According to rVV10, hexagonal SnZnS2 (P63mc) has an electron effective mass of 0.33 m0.